Computed values

gaseous Mo(C2H4)(CO)2⁻, doublet, anion of: dicarbonyl(ethylene)molybdenum
functional: r²SCAN-D4//ωB97X-D3(BJ)
electronic energy of the quartet relative to the doublet: 0.29 eV